First-principles data

Task: estimate the PBEsol+D3(BJ) result for a Zn_Li center (4-fold site) in Li3K2I5 [C2/m] (1 in 9) (remark: doubtful: it includes the strain energy of another functional's geometry).
Answer: ΔE_sub 3.3 eV

Q: What does PBEsol give for a Sn_Mg center in AgMgSr2 [P4/mmm] (1 in 8)?
A: The ΔE_sub is -1.5 eV.

Q: What does SCAN give for W substituting for Ti in Ti3Ir2Sn3 [P-62m] (1 in 9) (remark: doubtful: it includes the strain energy of another functional's geometry)?
A: The ΔE_sub is 2.4 eV.

Task: estimate the r2SCAN result for a Ba_Sr center in Ta3SrO6 [R3m] (1 in 5).
Answer: ΔE_sub 0.1 eV